Relaxed structures from a DFT study of a Ga vacancy near the interface of SiO2 on the polar faces of Al0.25Ga0.75N

They can include metastable forms and reference structures, such as a clean host or a free molecule. Learned potentials proposed many of the starting structures, and made any amorphous part.

A periodic cell (Al20Ga58H6N75O73Si33, charge +4, net moment 1 μB), relaxed in r2SCAN:
265
Lattice="11.4786 0 0 -0.4415 11.4701 0 0.8757 -0.6175 24.9292" pbc="T T T"
N 5.635 7.883 0.426
N 8.648 7.179 0.483
N 9.457 4.142 0.622
N 6.295 4.944 0.639
N 3.344 5.791 0.733
N 0.203 6.488 0.652
N 7.274 1.913 0.777
N 1.101 3.458 0.799
N 10.823 9.582 0.843
N 4.167 9.88 0.83
N 7.861 10.351 0.799
N 4.719 10.848 0.759
N 1.959 0.572 0.893
N 10.476 1.124 0.881
N 4.213 2.759 0.883
Ga 8.114 5.427 1.235
Ga 11.179 4.728 1.314
Al 5.109 6.306 1.314
Ga 10.361 7.734 1.296
Ga 7.231 8.509 1.269
Al 1.004 10.277 1.3
Ga 9.103 2.403 1.368
Ga 5.994 3.235 1.449
Ga 2.858 4.039 1.403
Ga 7.082 0.164 1.457
Al 0.618 1.761 1.479
Ga 1.878 6.819 1.458
Al 9.559 10.869 1.453
Ga 3.601 1.151 1.574
N 8.098 5.472 3.204
N 5.08 6.266 3.227
N 10.337 7.752 3.237
N 7.218 8.514 3.22
N 1.17 10.033 3.154
N 6.834 0.127 3.31
N 0.684 1.691 3.323
N 9.031 2.421 3.303
N 2.875 4.044 3.329
N 11.226 4.725 3.256
N 2.008 7.047 3.314
N 9.499 10.825 3.306
N 3.791 0.918 3.387
N 5.977 3.252 3.355
N 4.173 9.264 3.444
Ga 9.447 4.23 3.927
Al 6.381 5.028 3.914
Al 3.359 5.79 3.936
Ga 8.556 7.253 3.903
Al 5.472 8.04 3.894
Al 2.469 8.82 3.922
Ga 10.834 9.528 3.898
Ga 1.98 0.367 3.956
Ga 10.374 1.155 3.962
Ga 7.269 1.931 3.993
Ga 4.21 2.749 4.015
Ga 1.091 3.486 3.973
Ga 0.18 6.501 3.953
Ga 7.723 10.274 3.957
Ga 4.636 11.005 3.986
N 6.378 4.995 5.807
N 3.288 5.789 5.821
N 8.576 7.271 5.849
N 5.489 8.034 5.814
N 2.42 8.766 5.848
N 10.822 9.544 5.825
N 1.981 0.369 5.861
N 10.366 1.143 5.878
N 7.242 1.873 5.908
N 4.168 2.698 5.918
N 1.046 3.479 5.89
N 9.492 4.237 5.866
N 0.226 6.47 5.885
N 7.671 10.335 5.889
N 4.656 11.063 5.932
Al 4.191 9.276 6.45
Al 6.818 0.12 6.527
Ga 3.752 0.876 6.526
Ga 0.659 1.657 6.518
Ga 9.029 2.428 6.493
Ga 5.957 3.224 6.533
Ga 2.826 4.002 6.5
Al 11.224 4.718 6.494
Ga 8.128 5.489 6.535
Ga 5.072 6.273 6.538
Al 1.973 7.011 6.459
Ga 10.346 7.774 6.5
Ga 7.226 8.524 6.54
Ga 1.097 10.054 6.514
Ga 9.478 10.809 6.488
N 6.808 0.13 8.414
N 0.686 1.6 8.449
N 9.016 2.407 8.407
N 2.844 3.943 8.424
N 11.217 4.687 8.376
N 1.965 6.975 8.353
N 10.321 7.793 8.441
N 4.222 9.251 8.373
N 9.481 10.788 8.415
N 3.708 0.913 8.466
N 5.907 3.248 8.475
N 8.075 5.464 8.489
N 5.101 6.261 8.523
N 7.183 8.5 8.497
N 1.102 10.121 8.46
Ga 2.425 8.783 8.939
Ga 10.347 1.121 9.022
Al 4.154 2.698 8.976
Ga 0.16 6.483 8.99
Ga 7.702 10.302 9.047
Al 1.995 0.391 9.101
Ga 7.247 1.925 9.069
Ga 1.067 3.407 9.077
Ga 9.449 4.188 9.056
Ga 3.314 5.711 9.066
Ga 8.559 7.26 9.142
Ga 10.82 9.561 9.129
Ga 4.597 11.057 9.055
Al 6.356 4.972 9.17
Al 5.458 8.028 9.177
N 4.102 2.756 10.812
N 10.322 1.131 10.921
N 0.186 6.5 10.923
N 2.393 8.704 10.859
N 2.02 0.408 11.047
N 7.278 1.927 11.017
N 1.005 3.318 11.029
N 9.471 4.111 10.978
N 7.724 10.301 10.961
N 4.553 11.035 11.039
N 6.34 4.946 11.137
N 3.233 5.739 11.051
N 8.57 7.251 11.088
N 10.858 9.593 11.126
Al 1.911 6.982 11.226
N 5.37 8.085 11.173
Ga 6.809 0.118 11.56
Ga 3.833 1.019 11.563
Al 0.57 1.535 11.626
Al 9.038 2.37 11.619
Ga 5.843 3.092 11.614
Ga 11.234 4.692 11.577
Ga 1.216 10.061 11.637
Ga 9.457 10.84 11.606
Ga 2.778 3.919 11.658
Ga 8.165 5.435 11.696
Ga 7.233 8.553 11.722
Al 3.967 9.346 11.678
Ga 10.363 7.76 11.796
Ga 4.991 6.238 11.861
O 5.054 1.936 13.027
O 2.624 9.705 13.116
O 11.708 0.915 13.227
H 2.74 3.834 13.2
O 6.923 -0.082 13.329
O 9.327 2.126 13.306
O 11.37 5.082 13.336
H 10.543 7.847 13.317
O 8.698 5.138 13.405
O 7.518 8.895 13.494
O 4.925 6.038 13.684
O 9.065 11.019 13.778
Si 10.293 1.051 14.014
Si 7.476 10.389 14.083
Si 10.079 5.164 14.277
Si 5.15 2.221 14.646
O 3.177 7.651 14.72
Si 2.921 9.238 14.695
O 6.338 3.341 14.805
O 4.337 9.976 14.884
Si 4.076 6.32 15.034
O 3.657 2.667 15.085
O 10.006 6.51 15.204
O 10.132 3.959 15.336
O 2.949 5.169 15.308
O 5.53 0.966 15.566
O 10.605 1.399 15.556
O 6.853 10.436 15.596
O 1.117 3.184 15.782
O 1.751 9.577 15.766
Si 5.291 10.865 15.833
Si 2.66 3.674 15.865
O 7.699 5.467 15.906
Si 11.037 2.881 16.107
Si 7.071 3.956 16.124
Si 8.848 6.576 16.322
O 4.98 6.504 16.415
O 8.463 8.158 16.544
O 10.718 9.586 16.588
O 8.081 2.885 16.811
Si 0.786 9.375 17.064
O 5.883 4.175 17.205
Si 9.303 9.298 17.335
O 4.706 10.547 17.309
O 3.035 3.634 17.422
O 10.571 2.942 17.67
Si 5.528 5.665 17.731
O 8.464 10.652 17.698
O 9.394 6.095 17.775
O 0.934 7.902 17.774
Si 9.013 2.848 18.153
O 1.159 10.522 18.176
O 6.865 6.18 18.564
Si 3.049 4.524 18.75
Si 5.16 -0.361 18.811
O 1.742 5.488 18.79
O 4.339 5.507 18.814
O 9.706 8.805 18.84
Si 8.277 -0.032 18.971
O 4.278 0.977 19.039
O 8.832 1.468 18.994
Si 8.38 5.672 18.968
O 6.7 -0.009 19.087
O 8.525 4.061 19.129
Si 1.311 7.012 19.087
Si 1.362 -0.418 19.694
O 2.583 7.757 19.775
O 4.242 9.892 19.802
O 3.133 3.396 19.909
O 1.872 1.086 19.974
Si 3.333 1.806 20.08
O 10.831 10.904 20.103
O 11.572 6.886 20.173
Si 9.725 9.733 20.163
O 8.91 6.368 20.342
O 8.258 10.508 20.344
Si 3.024 9.106 20.511
O 1.752 10.081 20.703
Si 10.215 7.057 21.001
O 9.948 8.639 21.31
O 4.059 1.692 21.538
O 6.167 0.103 21.775
O 3.466 8.711 22.044
Ga 6.67 10.115 22.133
Si 5.274 1.234 22.473
O 10.32 6.438 22.554
O 6.223 8.417 22.68
O 1.265 7.451 23.073
O 6.07 2.508 23.171
O 8.919 3.852 23.21
O 1.789 0.443 23.323
O 10.458 1.798 23.349
O 11.627 4.186 23.272
O 2.811 4.967 23.253
O 5.394 5.872 23.266
O 7.745 6.091 23.25
Si 2.634 8.218 23.315
O 7.79 10.733 23.403
Ga 7.187 3.962 23.645
Ga 1.11 5.666 23.562
Si 6.465 7.124 23.618
O 8.753 8.271 23.58
O 10.432 10.261 23.594
O 4.47 0.366 23.701
Si 10.348 3.347 23.73
Si 9.206 6.728 23.682
Ga 11.517 0.466 23.829
Si 3.973 5.708 24.009
Si 8.955 9.81 23.973
Si 3.01 -0.197 24.083
O 2.487 9.576 24.29
O 3.512 7.287 24.371
H 8.152 1.239 24.683
H 1.994 2.856 24.702
H 5.151 2.137 24.791
H 11.617 9.014 24.75

A periodic cell (Al20Ga58H6N75O73Si33, charge +2, net moment 1 μB), relaxed in r2SCAN:
265
Lattice="11.4786 0 0 -0.4415 11.4701 0 0.8757 -0.6175 24.9292" pbc="T T T"
N 8.628 7.172 0.475
N 5.629 7.801 0.467
N 9.436 4.127 0.626
N 6.255 4.907 0.679
N 0.208 6.463 0.654
N 7.238 1.884 0.795
N 1.079 3.385 0.816
N 3.283 5.828 0.8
N 10.807 9.556 0.835
N 7.826 10.32 0.817
N 4.647 10.814 0.812
N 1.929 0.403 0.913
N 10.437 1.093 0.886
N 4.148 2.741 0.914
N 4.136 9.819 0.894
Ga 8.082 5.404 1.231
Ga 11.184 4.708 1.315
Ga 10.353 7.702 1.284
Ga 7.214 8.47 1.288
Al 1.089 10.02 1.349
Ga 9.078 2.385 1.373
Ga 2.8 4.061 1.439
Al 5.064 6.261 1.37
Ga 7.045 0.133 1.476
Al 0.608 1.663 1.477
Ga 5.946 3.197 1.468
Ga 1.872 7.092 1.477
Al 9.547 10.828 1.451
Ga 3.541 1.105 1.573
N 8.069 5.446 3.205
N 10.314 7.72 3.235
N 7.189 8.482 3.235
N 1.125 9.998 3.248
N 6.802 0.097 3.326
N 0.66 1.652 3.324
N 9.003 2.392 3.307
N 11.2 4.692 3.258
N 5.048 6.233 3.269
N 9.469 10.791 3.307
N 3.755 0.887 3.392
N 5.946 3.22 3.373
N 2.845 4.012 3.358
N 1.978 7.001 3.392
N 4.139 9.229 3.459
Ga 9.424 4.205 3.924
Al 6.355 4.997 3.928
Ga 8.538 7.223 3.905
Al 5.438 8.013 3.914
Ga 10.807 9.497 3.917
Ga 1.944 0.323 3.973
Ga 10.349 1.121 3.958
Ga 7.241 1.902 4
Ga 4.175 2.712 4.022
Ga 1.06 3.449 3.974
Al 3.315 5.761 3.961
Ga 0.167 6.468 3.957
Al 2.437 8.778 3.964
Ga 7.697 10.245 3.962
Ga 4.597 10.971 3.995
N 6.36 4.969 5.817
N 3.271 5.758 5.847
N 5.469 8.008 5.831
N 10.793 9.517 5.844
N 1.96 0.348 5.879
N 10.345 1.116 5.876
N 7.222 1.847 5.913
N 4.147 2.67 5.926
N 1.022 3.451 5.892
N 9.471 4.211 5.864
N 0.199 6.442 5.897
N 8.554 7.244 5.851
N 2.403 8.742 5.887
N 7.648 10.31 5.894
N 4.633 11.039 5.942
Al 6.796 0.096 6.531
Ga 3.731 0.852 6.535
Ga 0.637 1.635 6.524
Ga 9.011 2.403 6.492
Ga 5.936 3.2 6.54
Ga 2.803 3.974 6.51
Al 11.203 4.692 6.498
Ga 8.11 5.463 6.542
Al 1.951 6.982 6.469
Ga 10.323 7.744 6.507
Ga 7.207 8.498 6.547
Al 4.172 9.252 6.465
Ga 1.074 10.03 6.522
Ga 9.455 10.785 6.494
Ga 5.053 6.245 6.552
N 6.793 0.112 8.415
N 9.002 2.387 8.401
N 2.829 3.92 8.429
N 11.202 4.663 8.372
N 1.95 6.949 8.359
N 10.301 7.772 8.442
N 4.209 9.233 8.386
N 9.464 10.772 8.418
N 3.693 0.893 8.473
N 0.67 1.583 8.453
N 5.893 3.23 8.478
N 8.061 5.443 8.49
N 5.088 6.241 8.533
N 7.168 8.482 8.499
N 1.084 10.101 8.467
Ga 2.408 8.757 8.935
Ga 10.331 1.105 9.023
Al 4.138 2.681 8.985
Ga 0.14 6.46 8.987
Ga 7.687 10.284 9.049
Al 1.978 0.373 9.098
Ga 7.236 1.91 9.069
Ga 1.052 3.393 9.092
Ga 9.439 4.166 9.066
Ga 3.3 5.686 9.079
Ga 8.543 7.237 9.15
Ga 10.8 9.538 9.127
Ga 4.586 11.041 9.058
Al 6.347 4.955 9.181
Al 5.447 8.009 9.183
N 4.103 2.735 10.813
N 10.32 1.119 10.921
N 0.172 6.484 10.908
N 2.382 8.682 10.856
N 2.01 0.39 11.04
N 7.276 1.916 11.011
N 1.012 3.308 11.031
N 9.451 4.102 10.971
N 7.717 10.29 10.96
N 4.551 11.024 11.043
N 6.333 4.937 11.139
N 3.224 5.723 11.056
N 8.559 7.237 11.085
N 10.847 9.575 11.117
Al 1.895 6.956 11.215
N 5.365 8.075 11.171
Ga 3.824 1.005 11.54
Ga 6.811 0.112 11.555
Al 0.57 1.535 11.614
Al 9.039 2.368 11.606
Ga 5.84 3.086 11.609
Ga 11.216 4.672 11.572
Ga 1.203 10.041 11.608
Ga 9.456 10.83 11.588
Ga 2.769 3.897 11.7
Ga 8.179 5.406 11.71
Ga 7.238 8.534 11.718
Al 3.962 9.328 11.664
Ga 10.351 7.737 11.79
Ga 4.988 6.219 11.851
O 5.09 1.977 13.047
O 2.656 9.7 13.094
O 11.72 0.935 13.225
H 2.82 3.809 13.219
O 6.946 -0.078 13.325
O 9.321 2.124 13.297
O 11.393 5.133 13.313
H 10.556 7.851 13.304
O 8.694 5.238 13.427
O 7.54 8.897 13.487
O 4.956 6.07 13.683
O 9.089 11.025 13.786
Si 10.304 1.068 14.007
Si 7.504 10.391 14.068
Si 10.086 5.225 14.237
Si 5.209 2.286 14.651
Si 2.969 9.283 14.675
O 6.378 3.427 14.8
O 3.251 7.706 14.753
O 4.349 10.081 14.862
Si 4.132 6.362 15.038
O 3.727 2.702 15.147
O 10.079 6.543 15.221
O 10.157 3.994 15.28
O 3.007 5.22 15.344
O 10.634 1.445 15.544
O 5.644 1.04 15.563
O 6.884 10.439 15.582
O 1.161 3.229 15.74
O 1.786 9.62 15.728
Si 5.345 10.931 15.805
Si 2.701 3.717 15.867
O 7.738 5.547 15.947
Si 11.074 2.941 16.055
Si 7.117 4.034 16.116
Si 8.913 6.64 16.316
O 5.048 6.563 16.409
O 8.52 8.223 16.525
O 10.767 9.654 16.528
O 8.13 2.962 16.793
Si 0.821 9.415 17.019
O 5.927 4.229 17.208
Si 9.359 9.378 17.295
O 4.765 10.629 17.284
O 3.025 3.673 17.441
O 10.633 3.041 17.626
O 8.526 10.739 17.621
Si 5.581 5.724 17.725
O 0.945 7.934 17.721
O 9.445 6.184 17.785
Si 9.08 2.937 18.119
O 1.222 10.557 18.124
O 6.902 6.239 18.58
Si 3.089 4.584 18.749
Si 5.264 -0.289 18.785
O 1.779 5.545 18.81
O 4.372 5.577 18.791
O 9.8 8.899 18.793
Si 8.379 0.049 18.925
O 8.923 1.554 18.943
Si 8.428 5.748 18.965
O 6.794 0.089 19.05
O 4.369 1.036 19.055
O 8.587 4.137 19.111
Si 1.324 7.073 19.054
Si 1.449 -0.335 19.627
O 2.598 7.856 19.694
O 4.357 9.918 19.721
O 1.919 1.191 19.852
O 3.234 3.468 19.92
Si 3.387 1.867 20.058
O 11.595 6.955 20.148
Si 9.809 9.824 20.123
O 10.951 10.963 20.086
O 8.941 6.447 20.341
O 8.406 10.641 20.251
Si 3.105 9.186 20.417
O 1.895 10.224 20.639
Si 10.247 7.141 20.997
O 10.002 8.725 21.277
O 4.015 1.69 21.552
O 6.028 -0.003 21.799
O 3.548 8.764 21.93
Ga 6.305 9.976 22.412
Si 5.195 1.189 22.511
O 10.334 6.527 22.549
O 6.092 8.224 22.735
O 1.404 7.335 22.949
O 6.025 2.43 23.198
O 8.816 3.764 23.249
O 11.521 4.246 23.249
O 7.779 6.073 23.246
Si 2.75 8.148 23.178
O 10.474 1.815 23.328
O 2.822 4.797 23.326
O 1.745 0.35 23.357
O 5.513 5.542 23.375
O 10.273 10.32 23.548
O 7.566 10.646 23.505
Ga 1.151 5.611 23.594
O 8.691 8.28 23.552
O 4.4 0.326 23.732
Si 10.289 3.35 23.734
Ga 7.073 3.96 23.673
Si 9.207 6.759 23.675
Si 6.446 6.97 23.689
Ga 11.475 0.456 23.846
Si 3.999 5.571 24.031
Si 8.842 9.809 23.989
Si 2.962 -0.322 24.102
O 3.747 7.202 24.062
O 2.521 9.468 24.177
H 8.097 1.225 24.701
H 1.998 2.793 24.721
H 11.642 8.986 24.741
H 5.085 2.116 24.822

A periodic cell (Al20Ga58H6N75O73Si33, net moment 1 μB), relaxed in r2SCAN:
265
Lattice="11.4786 0 0 -0.4415 11.4701 0 0.8757 -0.6175 24.9292" pbc="T T T"
N 8.623 7.144 0.493
N 5.615 7.778 0.474
N 9.433 4.103 0.658
N 6.242 4.882 0.721
N 0.213 6.434 0.681
N 7.241 1.868 0.838
N 3.264 5.849 0.839
N 7.816 10.302 0.829
N 4.625 11.161 0.777
N 1.926 0.271 0.923
N 10.425 1.072 0.935
N 1.079 3.338 0.851
N 10.803 9.539 0.888
N 4.116 2.697 0.979
Ga 8.072 5.383 1.242
Ga 11.2 4.694 1.327
Ga 10.363 7.676 1.285
Ga 7.185 8.461 1.284
Ga 9.069 2.362 1.404
Al 5.042 6.257 1.384
Ga 6.966 0.083 1.469
Al 0.638 1.589 1.485
Ga 5.921 3.165 1.488
Ga 2.79 4.065 1.456
Ga 1.891 7.365 1.46
Al 1.141 9.853 1.454
Al 9.536 10.8 1.472
Ga 3.594 0.954 1.557
N 8.059 5.433 3.227
N 7.177 8.472 3.247
N 0.653 1.633 3.345
N 8.996 2.385 3.343
N 11.192 4.678 3.281
N 5.039 6.227 3.294
N 10.306 7.705 3.257
N 9.452 10.776 3.338
N 6.797 0.091 3.352
N 3.728 0.879 3.429
N 5.933 3.206 3.403
N 2.832 4.007 3.388
N 1.972 6.991 3.442
N 1.097 9.999 3.36
N 4.127 9.232 3.513
Ga 9.419 4.198 3.928
Al 6.34 4.986 3.93
Ga 0.186 6.459 3.947
Ga 8.531 7.215 3.9
Al 5.423 8.011 3.914
Ga 10.791 9.485 3.939
Ga 1.938 0.316 3.997
Ga 10.344 1.107 3.959
Ga 7.231 1.885 4.004
Ga 4.149 2.693 4.015
Ga 1.053 3.435 3.97
Al 3.289 5.763 3.96
Al 2.424 8.761 3.987
Ga 7.676 10.24 3.962
Ga 4.581 10.976 3.993
N 6.353 4.96 5.831
N 5.465 7.997 5.848
N 1.948 0.348 5.918
N 10.336 1.108 5.892
N 7.214 1.841 5.932
N 4.139 2.663 5.941
N 1.012 3.442 5.905
N 9.462 4.204 5.881
N 3.268 5.746 5.87
N 0.187 6.432 5.918
N 8.543 7.234 5.863
N 2.395 8.734 5.931
N 10.773 9.505 5.877
N 7.636 10.301 5.912
N 4.626 11.039 5.968
Al 4.167 9.249 6.448
Al 6.786 0.09 6.529
Ga 3.723 0.848 6.535
Ga 0.625 1.631 6.526
Ga 9.002 2.397 6.487
Ga 5.924 3.191 6.532
Ga 2.796 3.965 6.503
Al 11.195 4.685 6.495
Ga 8.102 5.455 6.537
Ga 5.044 6.236 6.546
Al 1.941 6.97 6.464
Ga 10.313 7.729 6.502
Ga 7.2 8.489 6.542
Ga 1.061 10.023 6.518
Ga 9.441 10.778 6.494
N 6.788 0.108 8.424
N 8.995 2.384 8.408
N 2.82 3.911 8.437
N 11.194 4.653 8.38
N 1.943 6.939 8.374
N 10.29 7.763 8.45
N 4.207 9.226 8.39
N 9.454 10.769 8.43
N 3.685 0.887 8.49
N 0.657 1.581 8.466
N 5.885 3.226 8.486
N 8.054 5.436 8.498
N 5.084 6.234 8.543
N 7.162 8.475 8.508
N 1.073 10.094 8.478
Ga 2.404 8.754 8.915
Ga 10.322 1.102 9.018
Al 4.132 2.676 8.979
Ga 0.129 6.452 8.975
Ga 7.677 10.277 9.04
Ga 4.58 11.032 9.042
Al 1.964 0.366 9.083
Ga 7.229 1.907 9.06
Ga 1.045 3.389 9.088
Ga 9.43 4.161 9.062
Ga 3.298 5.675 9.068
Ga 8.534 7.23 9.144
Ga 10.79 9.529 9.113
Al 6.341 4.95 9.176
Al 5.441 8.003 9.174
N 4.097 2.729 10.816
N 2.379 8.68 10.848
N 10.313 1.118 10.925
N 0.165 6.481 10.903
N 1.994 0.382 11.034
N 7.273 1.914 11.007
N 1.007 3.306 11.035
N 9.446 4.1 10.977
N 7.708 10.287 10.958
N 4.545 11.018 11.042
N 6.329 4.935 11.143
N 3.222 5.717 11.058
N 8.553 7.233 11.085
N 10.837 9.568 11.114
Al 1.892 6.951 11.178
N 5.361 8.073 11.173
Ga 6.803 0.112 11.543
Ga 3.805 0.99 11.493
Al 0.563 1.536 11.607
Al 9.032 2.366 11.602
Ga 5.838 3.085 11.603
Ga 11.213 4.672 11.566
Ga 1.193 10.03 11.582
Ga 9.449 10.825 11.564
Ga 2.765 3.894 11.698
Ga 8.175 5.404 11.706
Ga 7.233 8.531 11.71
Al 3.955 9.322 11.656
Ga 4.984 6.219 11.843
Ga 10.346 7.732 11.781
O 5.125 2.012 13.054
O 2.665 9.69 13.091
O 11.723 0.961 13.228
H 2.817 3.804 13.218
O 6.952 -0.079 13.314
O 9.312 2.131 13.299
O 11.395 5.146 13.307
H 10.552 7.849 13.295
O 8.696 5.26 13.429
O 7.555 8.899 13.478
O 4.964 6.096 13.683
O 9.097 11.035 13.79
Si 10.304 1.081 14.003
Si 7.517 10.395 14.052
Si 10.089 5.247 14.231
Si 5.237 2.321 14.649
Si 2.977 9.311 14.677
O 6.391 3.475 14.809
O 3.285 7.741 14.788
O 4.337 10.144 14.864
Si 4.148 6.383 15.042
O 3.75 2.722 15.148
O 10.089 6.563 15.221
O 10.168 4.014 15.272
O 3.013 5.243 15.327
O 10.639 1.466 15.539
O 5.691 1.078 15.558
O 6.897 10.444 15.562
O 1.175 3.245 15.721
O 1.777 9.636 15.715
Si 5.371 10.966 15.792
Si 2.715 3.739 15.852
Si 11.087 2.962 16.043
O 7.749 5.582 15.952
Si 7.134 4.068 16.126
Si 8.928 6.672 16.32
O 5.064 6.566 16.414
O 8.538 8.254 16.522
O 10.764 9.714 16.52
O 8.155 2.995 16.785
Si 0.811 9.421 17.009
O 5.95 4.246 17.227
Si 9.362 9.42 17.298
O 4.832 10.66 17.276
O 3.038 3.704 17.422
O 10.656 3.075 17.615
O 8.507 10.769 17.611
Si 5.59 5.738 17.741
O 0.879 7.913 17.656
O 9.456 6.212 17.786
Si 9.103 2.968 18.113
O 1.251 10.524 18.137
O 6.912 6.261 18.584
Si 3.084 4.604 18.741
Si 5.299 -0.261 18.781
O 1.771 5.559 18.779
O 4.372 5.592 18.792
O 9.816 8.939 18.786
Si 8.4 0.079 18.939
O 8.952 1.585 18.925
O 4.389 1.064 18.995
Si 8.442 5.778 18.973
Si 1.298 7.089 19.008
O 6.816 0.139 19.089
O 8.606 4.166 19.102
O 2.586 7.911 19.544
Si 1.502 -0.353 19.644
O 4.374 9.932 19.668
O 1.963 1.179 19.833
O 3.223 3.476 19.894
Si 3.423 1.877 20.033
O 11.594 6.975 20.123
Si 9.841 9.847 20.134
O 11.007 10.958 20.101
O 8.47 10.697 20.239
O 8.956 6.473 20.339
Si 3.147 9.165 20.366
O 1.958 10.22 20.654
Si 10.264 7.151 21.02
O 10.026 8.738 21.275
O 4.093 1.713 21.491
O 3.61 8.596 21.802
O 5.936 -0.122 21.949
O 10.331 6.516 22.548
Si 5.171 1.173 22.552
O 6.153 8.098 22.677
Ga 6.177 9.89 22.72
O 1.434 7.241 22.882
Si 2.765 8.097 23.086
O 6.042 2.395 23.212
O 8.796 3.734 23.285
O 11.496 4.229 23.263
O 7.793 6.031 23.267
O 1.695 0.425 23.421
O 10.435 1.793 23.357
O 2.832 4.731 23.373
O 5.527 5.454 23.416
O 7.651 10.645 23.443
O 8.721 8.255 23.564
O 10.318 10.279 23.589
Ga 7.049 3.935 23.715
Ga 1.168 5.565 23.652
Si 9.21 6.731 23.695
Si 6.444 6.905 23.713
O 4.259 0.469 23.752
Si 10.272 3.33 23.77
Ga 11.438 0.447 23.903
O 2.46 9.493 23.894
O 3.789 7.171 23.959
Si 8.869 9.784 24
Si 2.901 -0.348 24.097
Si 3.997 5.541 24.069
H 8.102 1.22 24.744
N 5.245 9.948 24.733
H 2.007 2.739 24.756
H 11.684 8.989 24.796
H 5.035 2.066 24.89
